| Compound | Space group | Method | Result |
|---|---|---|---|
| CoGa3Zr2 | P63/mmc | DFT-r2SCAN | Zr atomic magnetic moment μ(Zr) 0.44 μB; Co atomic magnetic moment μ(Co) 1.39 μB; Ga atomic magnetic moment μ(Ga) -0.04 μB |
| Cs3CaCu2F9 | P-3m1 | DFT-r2SCAN | Cu atomic magnetic moment μ(Cu) 0.77 μB |